Simulation summary

## trigonal Se (P3221), -1% biaxial strain in the (0001) plane
MACE-MPA-0+D3(BJ) (machine-learned potential) results
remark: doubtful: it relaxed to a cell whose proportions differ from the given one's by over 8%
strain energy: 0.418 meV per atom
avg. in-plane stress (+ = tension): -0.239 GPa

## ordered Ge1.5Sn1.5N4 (R-3m, No. 166)
PBEsol results
a: 6.121 angstrom
c-axis lattice parameter: 14.97 angstrom
mass density: 7.037 g/cm3
average nearest-neighbour interatomic distance: 1.976 angstrom

## HfZrNbN3 (P-3m1, No. 164)
HSE06 results
calculated band gap: 0.00 eV

## TiTaO4 (Cmmm, No. 65), +0.5% biaxial strain in the (100) plane
PBEsol results
magnetization M: 0.11 Bohr magnetons per atom

## cesium silicofluoride (Fm-3m, No. 225)
LDA results
ΔE_f: -3.39 eV per atom
experiment: formation enthalpy = -3.226 eV/atom (298 K)

## gallium monosulfide, 2D form, on the lattice of GaSe
PBE+D3(BJ) results
ionization energy: 6.09 eV

## Sr2ZrTiO6 (P4/mbm, No. 127)
PBEsol results
remark: doubtful
harmonic average of the effective mass of holes over crystal directions: 1.033 mₑ

## LaSO (Cmce, No. 64), -2.25% biaxial strain in the (001) plane, other dimensions held
r2SCAN results
average nearest-neighbour interatomic distance: 2.269 angstrom
shortest bond length from La to its first coordination sphere: 2.364 angstrom
maximum first-shell La–neighbour separation r_max: 2.402 angstrom

## Mg4HfSnO8 (C2/m, No. 12)
r2SCAN+rVV10 results
electron band mass: 0.37 mₑ

## NbV3O8 (Cmmm, No. 65), +3.38% shear strain between [001] and [010]
PBEsol results
average nearest-neighbour interatomic distance: 1.929 angstrom
shortest bond length from V to its first coordination sphere: 1.900 angstrom
maximum first-shell V–neighbour separation r_max: 1.968 angstrom

## NbMoSSe3 (P3m1, No. 156), -0.5% biaxial strain in the (0001) plane
PBE+SOC results
DOS near E_F (about ±0.2 eV): 0.453 states/eV per atom

## AlInGa4N6 (Cm, No. 8)
HSE06@PBE results
calculated minimum vertical band gap: 2.688 eV

## K2CoI4 (P21/m, No. 11), -0.8% biaxial strain in the (001) plane
optB88-vdW results
magnetization M: 0.43 Bohr magnetons per atom

## HfZrSiGeO8 (I-4m2), +1.5% uniaxial strain along [110]
HSE06@PBE results
calculated band gap: 6.63 eV

## Ag6ZnSi (Pmm2, No. 25), +2.25% biaxial strain in the (001) plane
PBE results
a: 3.017 angstrom
length of lattice vector b: 9.346 angstrom
c-axis lattice parameter: 4.967 angstrom
mass density: 8.782 g/cm3
average nearest-neighbour interatomic distance: 2.804 angstrom
shortest bond length from Zn to its first coordination sphere: 2.777 angstrom

## PbCdTe2 (Pmn21, No. 31)
GLLB-SC results
harmonic average of the effective mass of holes over crystal directions: 0.314 mₑ

## ScInGa2Se6 (P-3m1)
r2SCAN results
remark: doubtful
DOS near E_F (about ±0.2 eV): 0.305 states/eV per atom

## Mg2PBr (P3m1, No. 156), -3.6% biaxial strain in the (0001) plane
PBE results
strain energy: 22.67 meV per atom
avg. in-plane stress (+ = tension): -4.530 GPa

## Mg4Bi2Se (P4/mmm)
LDA results
mass density: 5.219 g/cm3
average nearest-neighbour interatomic distance: 2.847 angstrom
a: 5.768 angstrom
c-axis lattice parameter: 5.683 angstrom
average nearest-neighbor distance at the 6-coordinate Bi site: 2.870 angstrom

## YNbC2 (R-3m, No. 166)
PBEsol results
average volume per atom: 12.9 Å^3/atom

## AgBiO2 (R-3m, No. 166)
PBE+D3(BJ) results
lowest zone-center optical phonon frequency (negative if imaginary): 43.62 1/cm
ε_∞ (isotropic average): 6.525
isotropically averaged refractive index n(λ → ∞): 2.554
birefringence (n_e − n_o): -0.279

## ScGe2SbTe5 (P3m1, No. 156), +3% biaxial strain in the (0001) plane
LDA results
remark: doubtful: the gap is so narrow that the bands may be inverted
harmonic average of the effective mass of holes over crystal directions: 0.101 mₑ

## ordered In0.8Al0.2P (Imm2, No. 44)
GFN1-xTB (tight binding) results
average volume per atom: 25.3 Å^3/atom

## LiSnNO (Pca21, No. 29)
MACE-MPA-0 (machine-learned potential) results
lowest zone-center optical phonon frequency (negative if imaginary): 94.99 1/cm